Calculated properties

otherwise H-covered Si(001)-2×1 under −1.5% in-plane strain, reaction Cl* + H* → HCl(g) (recombinative desorption) at the two atoms of one dimer (Si-Cl and Si-H), 2.29 nm² cell by r2SCAN+rVV10 (remark: this method missed its lab check on barriers; the saddle may be that of another motion) -> activation barrier 2.81 eV, reverse barrier (from the adsorbed products) 0.01 eV, overall barrier (largest rise from any state to a later one, desorption included) 3.07 eV
amorphous HfO2 with 6.7×10¹⁴ OH/cm², reaction tBuCOOH → O2CtBu* + H* (by O-H scission; tBuCOOH = pivalic acid), 1.19 nm² cell by HSE06-D3(BJ)//r2SCAN+rVV10 (remark: r2SCAN+rVV10 missed its lab check on barriers; a lower path may exist; an unconfirmed saddle; one patch of a glass that a learned potential made; other bonds change too) -> activation barrier (from the adsorbed state) 0.16 eV, transition-state energy (relative to the separated reactants) -1.46 eV